Simulation summary

## W(110) with adsorbed NbCl5 and no other surface species or termination layer, undissociated, 0.88 molecules/nm²
r2SCAN+rVV10 results
remark: at best metastable, as a reacted form is lower in r2SCAN+rVV10
length of the shortest adsorbate-to-surface Cl-W bond: 2.43 Å
length of the shortest adsorbate-to-surface Nb-W bond: 2.71 Å
maximum change in Nb–Cl bond length upon adsorption: 0.385 Å

## parallel-plate capacitor of wurtzite-type Al0.67Sc0.33N(0001) with both Mo(110) plates grounded, 8 cation monolayers, alloy ordered with zigzag chains of the minor cation, misfit taken up by straining the bcc Mo, atomically abrupt interfaces, no domain walls
PBEsol on r2SCAN+rVV10 geometries results
remark: not checked against measurements
E⊥ in the film (normal to the film plane, negative if opposing P): 2.0 MV/cm

## (100) surface of δ-ZnCl2, reaction Zn* + PMe3(g) → Zn(PMe3)* at a top Zn atom (originally bonded to 4 Cl), simulation cell with a 1.82 nm² cross-section parallel to the surface
HSE06-D3(BJ)//r2SCAN+rVV10 results
remark: not checked against measurements
reaction energy of ligand uptake: -1.15 eV

## monoclinic ZrO2, Ag interstitial migration, path: the lowest for long-range travel, charge +1
HSE06 results
remark: a rival form or path lies close; not checked against measurements
lowest principal component of the activation elastic dipole tensor, transition state minus the orientation average of the ground state (positive if the crystal expands): 1.0 eV
intermediate principal value of the saddle-point elastic dipole tensor relative to the orientation-averaged ground state (positive = expansive): 9.9 eV
highest principal value of the activation elastic dipole tensor (saddle point minus orientation-averaged ground state, positive for expansion): 15.8 eV

## extra H atom at an interstitial site near the amorphous Hf0.5Zr0.5O2/amorphous SiO2 interface, 1.3 Å from interface 1 in a-SiO2, bonded to 1 O for q = +1 and to 1 Si for q = -1
r2SCAN results
remark: one site in one model; one charge is only metastable; the H stays a proton, with its electrons on the stack's own atoms; the same calculation in HSE06 missed its lab check
(+1/0) charge transition level above the a-Hf0.5Zr0.5O2 VBM: 4.37 eV

## TiN(100) (clean surface), reaction C6H6 → C6H5* + H* (by C-H scission, on the surface's metal atoms), cell footprint 1.16 nm²
RPBE//r2SCAN+rVV10 results
remark: not checked against measurements; its electronic state is in doubt
ΔE_rxn (separated reactants → adsorbed products): 1.35 eV

## Hf(NH3)F on the Hf/N-terminated (100) surface of HfN
RPBE//rev-vdW-DF2 results
remark: the same calculation in rev-vdW-DF2 missed its lab check; the program warned about an electronic state
E_f (vs. Hf(s), HF(g), NH3(g), H2(g)): -1.11 eV

## aqueous Si-N scission with HF2⁻ as the etching species (Si(NH2)3-NHSi(CH3)3 cluster for SiCN), associative pathway, 3 additional explicit waters, etchant concentration 1 mol/L
LC-ωPBE-D3(BJ)/SMD//B3LYP-D4 results
remark: this method missed its lab check
ΔG(TS4) vs. separated reactants (Si–N cleavage, 25 °C): 16.1 kJ/mol
product-complex free energy at 25 °C, referenced to the free reactants: -12.7 kJ/mol

## the reaction cyclo[C(C)CCC(CC)CHCH]* → cyclo[C(C)CCC(C)CHCH]* + C* on Ru(10-15)
RPBE//rev-vdW-DF2 results
activation energy (Ea) relative to the adsorbed reactant state: 1.54 eV

## gas-phase electron-impact dissociative ionization VI2 + e⁻ → I⁺ + VI + 2e⁻
ωB97M-V//ωB97X-D3(BJ) results
remark: not checked against measurements; includes a large, rough spin-orbit shift
thermodynamic energy threshold E_thr at 0 K: 13.49 eV

## diamond cubic Si (space group Fd-3m), interstitial Au, charge +1, no free-carrier scattering, 1e20 defects/cm³
PBEsol (partly with r2SCAN force constants) + T-matrix and Boltzmann transport results
remark: the same calculation in r2SCAN missed its lab check on dopants that give free carriers; from a small supercell, whose images affect the defect strongly; rough, as an atom is too loosely held to be harmonic
mean inverse phonon lifetime at 1 THz from defect-induced force-constant changes alone: 0.060 ns⁻¹
mean inverse phonon lifetime at 1.5 THz from defect-induced force-constant changes alone: 0.36 ns⁻¹
mean inverse phonon lifetime at 2 THz from defect-induced force-constant changes alone: 2.0 ns⁻¹
mean inverse phonon lifetime at 3 THz from defect-induced force-constant changes alone: 85 ns⁻¹
mean inverse phonon lifetime at 4 THz from defect-induced force-constant changes alone: 120 ns⁻¹
mean inverse phonon lifetime at 6 THz from defect-induced force-constant changes alone: 160 ns⁻¹

## gaseous SiF3(NCO), name: trifluoro(isocyanato)silane
CCSD(T)//ωB97X-D3(BJ) results
remark: not checked against measurements
vertical ionisation energy (VIE): 12.51 eV
IE_ad: 11.91 eV
EA_ad: 0.26 eV
E(neutral) − E(anion) at the anion's equilibrium geometry: 2.04 eV

## AlMe2Cl adsorbed on hydroxylated monoclinic HfO2(-111), with 2.3 terminal OH and 2.3 bridging OH per nm², undissociated, 0.76 molecules/nm²
RPA+rSE@PBEsol//r2SCAN+rVV10 results
remark: not checked against measurements; counts from the monomer, though the vapour can be largely dimers
binding energy to the surface (negative if bound): -2.33 eV

## Ge (space group Fd-3m), in biaxial tension in (110), equal strains in the plane, free along its normal
RPBE results
average in-plane true stress at 0.8% biaxial strain: 1.03 GPa
average in-plane true stress at 2% biaxial strain: 2.43 GPa
average in-plane true stress at 4% biaxial strain: 4.44 GPa
average in-plane true stress at 6% biaxial strain: 5.99 GPa
average in-plane true stress at 8% biaxial strain: 7.18 GPa
average in-plane true stress at 10% biaxial strain: 8.12 GPa

## dissociation of adsorbed SiH2F2 into adsorbed SiHF2 and H on Si/Ti-terminated C54 TiSi2(131) (a < b < c setting)
rev-vdW-DF2 results
remark: not checked against measurements
ΔEr (each adsorbed species calculated separately): -0.48 eV

## porous organosilicate glass (SiCOH) with a CH3:Si ratio of 2:3 (Si27C18O45H54 model), reaction Si-CH3 + H2 → Si-H + CH4 of one molecule with one Si-CH3 bond, one bond chosen as representative, 1.83 Å long, coordination 3 O + 1 C at the attacked Si and 3 H + 1 Si at the leaving C, angles to the bond at that C 110°, 110°, 112°
r2SCAN on r2SCAN+rVV10 geometries results
remark: the same calculation in r2SCAN+rVV10 missed its lab check on reaction energies; the glass is a bond-switching model
reaction energy E_rxn (w.r.t. the isolated molecule and bare glass, by-product outgassed, negative if downhill): -0.14 eV

## cubic YB12 (space group Fm-3m), cell and coordinates from the r²SCAN meta-GGA
LAK results
ballistic conductance per unit area across the (001) plane: 0.359 ×10¹⁵ S/m²
ballistic conductance per unit area across the (110) plane: 0.408 ×10¹⁵ S/m²
ballistic conductance per unit area across the (111) plane: 0.416 ×10¹⁵ S/m²

## elementary step H2O* + I* → HI* + OH* on Mo(111)
non-spin-polarized r2SCAN+rVV10//rev-vdW-DF2 in VASP results
remark: the same calculation in rev-vdW-DF2 missed its lab check; these minima needn't be the lowest
forward barrier height from the neighboring reactant-side minimum to the saddle point: 1.711 eV
reverse activation barrier from the local minimum immediately after the transition state: 0.037 eV

## one Fe adatom on free-standing monolayer 1H-MoS2 with three vacant S columns around one ring
r2SCAN+rVV10 results
remark: not checked against measurements; assumes that the spin changes freely; leaving the opening costs more
activation energy for penetration of the sheet from the site where it lands: 1.48 eV

## gas-phase ion-pair formation e⁻ + HfCp(NH2)3 → HfCp(NH2)2⁺ + NH2⁻ + e⁻
PBE0-D3(BJ)//ωB97X-D3(BJ) results
remark: not checked against measurements
thermodynamic energy threshold E_thr at 0 K: 9.20 eV

## a single N adatom on Pt(111)
r2SCAN+rVV10 results
remark: this method missed its lab check on barriers; the program warned about an electronic state
adatom migration barrier for hopping in the most favourable direction: 0.873 eV

## conversion of adsorbed MoCl4 and adsorbed SiI3 into adsorbed MoCl3 and adsorbed SiClI3 on Si-terminated tetragonal MoSi2(112)
harmonic transition-state theory on r2SCAN+rVV10//rev-vdW-DF2 results
remark: the same calculation in rev-vdW-DF2 missed its lab check on barriers; the surface itself rearranges; further bonds break past the saddle
base-10 logarithm of the per-site forward rate constant in s⁻¹ at 200 °C and unit coverages: 6.3
base-10 logarithm of the per-site forward rate constant in s⁻¹ at 300 °C and unit coverages: 7.4
base-10 logarithm of the per-site forward rate constant in s⁻¹ at 400 °C and unit coverages: 8.2

## bare a-InGaZnO4, C atom (in C2H5; bonded to 3 H and C) of reacted ZnEt2 (split into C2H5Zn (on O) and C2H5 (on In)), θ = 0.86 nm⁻²
r2SCAN on r2SCAN+rVV10 geometries results
remark: one small patch, and a learned potential made the glass; other products may be lower
Q_Bader of C (ground state): -0.02 e
Bader atomic charge q(C) in the core-hole final state, hole charge counted: -1.09 e
Bader electrons gained by the adsorbate upon core-hole creation (overestimates the charge transfer): 0.21

## B at the symmetric Σ9 (221)[1-10] tilt GB in Cu (fcc), interstitial solute, 1.3×10¹⁴ atoms/cm²
PBEsol + Landauer transport results
remark: the same calculation in r2SCAN missed its lab check on pure metals' clean boundaries; may not be converged
RA_doped − RA_clean: 0.010 fΩ m²
AR: 0.256 fΩ m²
mean electron reflectivity: 22.6 %
areal Landauer conductance: 0.8822 ×10¹⁵ S/m²

## NH3 on hydroxylated bixbyite Y2O3(111) with 3.1 bridging OH per nm², undissociated, 0.52 molecules/nm²
rev-vdW-DF2//r2SCAN+rVV10 results
remark: not checked against measurements; a bond of the surface opens
binding energy to the surface (negative if bound): -0.79 eV

## amorphous In-Ga-Zn oxide (In:Ga:Zn = 1:3:2), O atom (bonded to 2 In and 1 Zn; 3.84 Å from the defect) at an O vacancy (charge 0; the missing O was bonded to 2 In and 1 Ga; nearest metals Ga at 1.6 Å, In at 1.7 Å, In at 2.2 Å, Zn at 2.7 Å and Ga at 2.7 Å)
HSE06 on r2SCAN geometries results
remark: such values missed their lab check; a learned potential made the glass
¹⁷O quadrupolar coupling constant C_Q: -2.51 MHz

## OH on the Si-terminated (111) surface of CoSi2 precovered with 10.8 O/nm², 1.12 nm² of surface per periodic cell
RPBE//rev-vdW-DF2 results
remark: the same calculation in rev-vdW-DF2 missed its lab check on clean surfaces; the surface itself rearranges; the layer rearranges into a lower form than its reference; an adsorbed state may be short-lived; the layer has a lower arrangement that the search missed; may include a further rebuilding of the surface
formation energy relative to H2O(g) and H2(g): -1.47 eV
ΔΔE_ads vs. clean surface (positive = weaker binding): -1.09 eV

## a-Si3N4 with an areal density of 4.3 per nm² for NH2 and 4.3 per nm² for NH, tricarbonyl(trimethylenemethane)ruthenium adsorbed on a full inhibitor layer of benzotriazole (bound by benzotriazole + NH2* → C6H4N3* + NH3; 3.4 per nm²), less one molecule per cell,, cell footprint 1.16 nm²
r2SCAN+rVV10 results
remark: one patch of a glass that a learned potential made; the slab has a lower form
nearest molecule-to-inhibitor C-C distance: 3.10 Å
h(Ru) of the precursor above the uppermost heavy atom of the unperturbed layer: -0.6 Å
q_Bader of the adsorbed molecule: -0.02 e

## polar orthorhombic (Pca21) ZrO2 with Ga on 6.25% of the cation sites and compensating vacancies on 1.56% of the O sites, mechanically free, single Zr30Ga2O63 SQS, monodomain, long axis as 1, polarization as 3, sign of P taken from the fluorite reference
r2SCAN results
remark: not checked against measurements
piezoelectric modulus d33: -0.8 pm/V
piezoelectric modulus d31: -3.6 pm/V
piezoelectric modulus d32: -4.2 pm/V
piezoelectric modulus d15: -4.7 pm/V
piezoelectric modulus d24: 14.7 pm/V
thin-film piezoelectric coefficient d33,f along c, substrate-clamped: -3.13 pm/V

## amorphous AlF3 (a-AlF3), reaction Al* + 3 F* + Al(CH3)3(g) → Al vacancy + AlF2(CH3)(g) + AlF(CH3)2(g) at a top Al atom (originally bonded to 5 F), simulation cell with a 1.39 nm² cross-section parallel to the surface
ωB97M-V//r2SCAN+rVV10 results
remark: r2SCAN+rVV10 missed its lab check on which materials etch; one site of one small amorphous model
overall reaction energy, normalized per atom removed: 3.77 eV

## polar orthorhombic (Pca21) ZrO2 with La on 6.25% of the cation sites and compensating vacancies on 1.56% of the O sites, one Zr30La2O63 quasi-random supercell as a single-domain (111) film, equibiaxial strain of -3%, Voigt axes set with 1 on the long axis and 3 on the polarization vector counted from the fluorite structure
r2SCAN results
remark: not checked against measurements
piezoelectric modulus d33,f of a laterally clamped film along the surface normal: -18.75 pm/V

## bixbyite In2O3, Bi dopant on an In site, 6-coordinate In site, mean In–O bond length 2.19 Å, spin-only moments 0 μB (charge +2) and 1 μB (charge +1), charge +2 in a higher-lying local minimum
DD-r2SCAN results
remark: such values missed their lab check
Franck-Condon photoionization energy for electron release from charge +1: 2.41 eV